Calculated properties

Calculations on Fe3NiSi4 [R3] with DFT-r2SCAN yield a V/N of 11 A^3/atom.
Calculations on AgBeAlTe3 [Cc] (without spin polarization) with r²SCAN+rVV10 yield a V/N of 27 A^3/atom.